## missing O atom with 2 H atoms added, near the boundary of amorphous Al$_{2}$O$_{3}$ on amorphous In$_{3}$GaZn$_{2}$O$_{8}$, 2.6 Å into the amorphous In3GaZn2O8 from interface 1
r²SCAN results
remark: one site in one model; the defect moves or rebonds away from this site; a lower structure may be missing; the passivant doesn't stay bonded at the defect; includes a wider rearrangement of the stack; not checked against measurements
H binding energy, positive when bound, referenced to 2 separate H_i 5.3 Å into a-In$_{3}$GaZn$_{2}$O$_{8}$, E$_{F}$ at the CBM of a-In$_{3}$GaZn$_{2}$O$_{8}$: -1.50 eV